First-principles data

We ran r2SCAN+rVV10 on MeOH adsorbed on fluorinated bixbyite Y2O3(111), with 9.3 F per nm² (0.52 intact molecules per nm²) (remark: one of several forms of this termination) and found that its closest bonding distance of adsorbate O to surface Y is 2.38 Å, its largest change in d(C–O) from the free to the adsorbed molecule is 0.011 Å, its largest change in d(C–H) from the free to the adsorbed molecule is -0.007 Å and its largest change in d(O–H) from the free to the adsorbed molecule is 0.004 Å.